Simulation summary

PBE+D3(BJ) run on copper metasilicate (CuSiO₃) [No. 31], at p = 1 GPa (remark: doubtful) finished: lattice constant b = 4.380 Å
GGA-PBEsol run on sodium ferrite (NaFeO₂) [No. 12], +2% (001) biaxial strain (remark: doubtful) finished: lattice constant b = 3.009 Å, mean distance to the nearest neighbour = 2.105 Å, shortest distance from O to its first shell of neighbours = 2.016 Å, longest distance from O to its first shell of neighbours = 2.122 Å
GGA-PBEsol run on CuSbF₄ [No. 65], at p = 3 GPa (remark: doubtful) finished: lattice constant b = 6.833 Å, lattice constant c = 3.624 Å, mean distance to the nearest neighbour = 2.086 Å, shortest distance from Cu to its first shell of neighbours = 2.042 Å, longest distance from Cu to its first shell of neighbours = 2.227 Å
GGA-PBE run on LiPdCu [No. 74] (remark: doubtful) finished: lattice constant b = 5.364 Å